| crystal | case | method | remark | result |
|---|---|---|---|---|
| a-SiO2 (4.1 OH/nm²) | reaction O-[C3H9Si]* + MoO2Cl2 → O-MoO2Cl* + [C3H9Si]Cl at a full inhibitor layer of (dimethylamino)trimethylsilane (bound by SiMe3(NMe2) + H* → SiC3H9* + C2H7N; 2.8 per nm²), less one molecule per cell,, 1.45 nm² cell, gas at 10 Pa | transition-state theory on r²SCAN+rVV10 | not checked against measurements; one patch of a glass that a learned potential made; the slab has a lower form; with estimated vibrations | log10 of the net rate per site in s⁻¹, ignoring competing reactions (250 °C) -9.2; log10 of the net rate per site in s⁻¹, ignoring competing reactions (400 °C) -7.2; log10 of the net rate per site in s⁻¹, ignoring competing reactions (550 °C) -5.9 |
| amorphous Al2O3 with 7.2 OH per nm² | reaction O-H* + MoO2Cl2 → O-MoO2Cl* + HCl at a full inhibitor layer of HCOOH (bound by HCOOH + OH* → CHO2* + H2O; 4.5 per nm²), 1.11 nm² cell, gas at 10 Pa | transition-state theory on r²SCAN+rVV10 | not checked against measurements; an unconfirmed saddle; one patch of a glass that a learned potential made; the slab has a lower form; with estimated vibrations | log10 of the net rate per site in s⁻¹, ignoring competing reactions (250 °C) -7.1; log10 of the net rate per site in s⁻¹, ignoring competing reactions (400 °C) -5.7; log10 of the net rate per site in s⁻¹, ignoring competing reactions (550 °C) -4.8 |
| non-crystalline Si3N4 with 4.3 surface NH2 and 4.3 surface NH per square nanometer | reaction [C3H4F3S]* + MoCl5 → Cl* + [C3H4F3S]MoCl4 at a full inhibitor layer of CF3C2H4SH (bound by CF3C2H4SH + NH2* → C3H4SF3* + NH3; 3.4 per nm²), 1.16 nm² cell, gas at 10 Pa | transition-state theory on HSE06-D3(BJ)//r²SCAN+rVV10 | not checked against measurements; an unconfirmed saddle; its edge-sharing tetrahedra may be unusually reactive; one patch of a glass that a learned potential made; the separated products may be too high; the slab has a lower form; with estimated vibrations | log10 of the net rate per site in s⁻¹, ignoring competing reactions (250 °C) -9.9; log10 of the net rate per site in s⁻¹, ignoring competing reactions (400 °C) -8.2; log10 of the net rate per site in s⁻¹, ignoring competing reactions (550 °C) -7.0 |
| a-HfO2 (6.7 OH/nm²) | reaction imidazole → N2C3H3* + H* (by N-H scission), 1.19 nm² cell, gas at 10 Pa | transition-state theory on r²SCAN+rVV10 | this method missed its lab check on sticking probabilities; one patch of a glass that a learned potential made; the product can fall back, so it assumes a further step that takes 1 s; with estimated vibrations | log10 of the net rate per site in s⁻¹, ignoring competing reactions (150 °C) -6.0; log10 of the net rate per site in s⁻¹, ignoring competing reactions (250 °C) -5.1; log10 of the net rate per site in s⁻¹, ignoring competing reactions (350 °C) -6.1; log10 of the net rate per site in s⁻¹, ignoring competing reactions (450 °C) -7.2 |
| bare ruthenium(0001) | reaction Ru(tmm)(CO)3 → Ru(tmm)(CO)2* + CO* (Ru(tmm)(CO)3 = tricarbonyl(trimethylenemethane)ruthenium) at a full inhibitor layer of trimethylamine (bound by NMe3 → C3H8N* + ½ H2; 3.2 per nm²), less one molecule per cell,, 1.57 nm² cell, gas at 10 Pa | transition-state theory on r²SCAN+rVV10 | not checked against measurements; from a constrained structure, not a true saddle; the inhibitors move aside, over an unknown barrier; the top may be a constrained point on the way into the layer; with estimated vibrations | log10 of the net rate per site in s⁻¹, ignoring competing reactions (150 °C) 1.4; log10 of the net rate per site in s⁻¹, ignoring competing reactions (250 °C) 0.9; log10 of the net rate per site in s⁻¹, ignoring competing reactions (350 °C) 0.7 |
| bare W(110) | reaction HfI4 → HfI3* + I* at a full inhibitor layer of pyridine (bound by pyridine → C5H4N* + ½ H2; 4.7 per nm²), less one molecule per cell,, 1.48 nm² cell, gas at 10 Pa | transition-state theory on rev-vdW-DF2//r²SCAN+rVV10 | not checked against measurements; from a constrained structure, not a true saddle; the inhibitors move aside, over an unknown barrier; the rate leaves out the wait in a deeper state, so may be far too fast; the top may be a constrained point on the way into the layer; with estimated vibrations | log10 of the net rate per site in s⁻¹, ignoring competing reactions (150 °C) 4.0; log10 of the net rate per site in s⁻¹, ignoring competing reactions (250 °C) 3.7; log10 of the net rate per site in s⁻¹, ignoring competing reactions (350 °C) 3.0 |